With r2SCAN, we obtain for La2Pd6As3 (P-62m) an ε_1 at 633 nm of 1.2 and an imaginary dielectric function ε_2(633 nm) of 20.
With r2SCAN, we obtain for NaPd₄P₂ (Cmmm) an ε_1 at 633 nm of -5.7 and an imaginary dielectric function ε_2(633 nm) of 16.
With r2SCAN, we obtain for La₂Pt₆AlGe (C2/m) an ε_1 at 633 nm of 0.16 and an imaginary dielectric function ε_2(633 nm) of 26.
With r2SCAN, we obtain for HoPd₂Ge₂ (I4/mmm) an ε_1 at 633 nm of -4.3 and an imaginary dielectric function ε_2(633 nm) of 11.
Calculations on Y₂Pt₃Si₂ (Pbam) with r2SCAN yield an ε_1 at 633 nm of 14 and an imaginary dielectric function ε_2(633 nm) of 23.
With r2SCAN, we obtain for Ca₂NiSn₃ (Fmmm) an ε_1 at 633 nm of -0.03 and an imaginary dielectric function ε_2(633 nm) of 17.
With r2SCAN, we obtain for HfTi2B6 (P6/mmm) an ε_1 at 633 nm of 0.41 and an imaginary dielectric function ε_2(633 nm) of 23.
With r2SCAN, we obtain for Ca2RhIr3As4 (P-4m2) an ε_1 at 633 nm of -4.9 and an imaginary dielectric function ε_2(633 nm) of 15.
Calculations on CaLa₂ScTe₄ (P2/m) with r2SCAN+rVV10 yield an ε_1 at 633 nm of 1.6 and an imaginary dielectric function ε_2(633 nm) of 2.6.
With r2SCAN, we obtain for Y₃Ni₂Zn₄ (C2/m) an ε_1 at 633 nm of -9.1 and an imaginary dielectric function ε_2(633 nm) of 14.
With r2SCAN, we obtain for Y₂ScIr₂ (C2/m) an ε_1 at 633 nm of 2.9 and an imaginary dielectric function ε_2(633 nm) of 23.
With r2SCAN, we obtain for CaLa₇ (Fm3̄m) an ε_1 at 633 nm of -14 and an imaginary dielectric function ε_2(633 nm) of 18.
With r2SCAN, we obtain for Y₆Rh₅Au (Cmmm) an ε_1 at 633 nm of -5.1 and an imaginary dielectric function ε_2(633 nm) of 9.2.
Calculations on Ni₆ZnB₂ (Immm) with r2SCAN yield an ε_1 at 633 nm of -6.4 and an imaginary dielectric function ε_2(633 nm) of 21.
With r2SCAN, we obtain for V₅GaSi₂ (I4/mcm) an ε_1 at 633 nm of 1.6 and an imaginary dielectric function ε_2(633 nm) of 22.
Calculations on La₃Mg₂Pt₃ (P6₃/mcm) with r2SCAN yield an ε_1 at 633 nm of -6.5 and an imaginary dielectric function ε_2(633 nm) of 13.
Calculations on Ba₂PdZn₃Ga₄ (P4̄m2) with r2SCAN yield an ε_1 at 633 nm of -8.6 and an imaginary dielectric function ε_2(633 nm) of 16.
With r2SCAN, we obtain for Mg₆Ga₈Al (R3̄) an ε_1 at 633 nm of -29 and an imaginary dielectric function ε_2(633 nm) of 17.
With r2SCAN, we obtain for Ti₂Ni (I4/mcm) an ε_1 at 633 nm of -0.90 and an imaginary dielectric function ε_2(633 nm) of 21.
With r2SCAN, we obtain for LuPd2Sn (Fm-3m) an ε_1 at 633 nm of -7.8 and an imaginary dielectric function ε_2(633 nm) of 17.
With r2SCAN, we obtain for TiTaCrCo (F4̄3m) an ε_1 at 633 nm of 5.9 and an imaginary dielectric function ε_2(633 nm) of 29.
Calculations on CaLaPt₁₀Sb₂ (R3̄) with r2SCAN yield an ε_1 at 633 nm of 0.00 and an imaginary dielectric function ε_2(633 nm) of 26.
Calculations on Zr2Ni2Rh (P4/mbm) with r2SCAN yield an ε_1 at 633 nm of -1.8 and an imaginary dielectric function ε_2(633 nm) of 18.
With r2SCAN, we obtain for Mg₂Cu₃ (Cmce) an ε_1 at 633 nm of -19 and an imaginary dielectric function ε_2(633 nm) of 8.0.
Calculations on Y₃Ru₂Cu (P4/mmm) with r2SCAN yield an ε_1 at 633 nm of -0.85 and an imaginary dielectric function ε_2(633 nm) of 17.
Calculations on Mg₂TiIr₃ (Cmmm) with r2SCAN yield an ε_1 at 633 nm of 0.84 and an imaginary dielectric function ε_2(633 nm) of 20.
With r2SCAN, we obtain for Co2Ir (P6/mmm) an ε_1 at 633 nm of -2.9 and an imaginary dielectric function ε_2(633 nm) of 39.
With r2SCAN, we obtain for Ho₄RhIn (F4̄3m) an ε_1 at 633 nm of 2.3 and an imaginary dielectric function ε_2(633 nm) of 14.
With r2SCAN, we obtain for YPd₃Au₂ (Cmmm) an ε_1 at 633 nm of 2.9 and an imaginary dielectric function ε_2(633 nm) of 17.
Calculations on Ca3Pd7Zn2 (R-3m) with r2SCAN yield an ε_1 at 633 nm of -8.1 and an imaginary dielectric function ε_2(633 nm) of 18.
With r2SCAN, we obtain for CaNiAg (Imma) an ε_1 at 633 nm of -3.7 and an imaginary dielectric function ε_2(633 nm) of 17.
With r2SCAN, we obtain for Sr₂Au₃In (Fmmm) an ε_1 at 633 nm of -9.6 and an imaginary dielectric function ε_2(633 nm) of 12.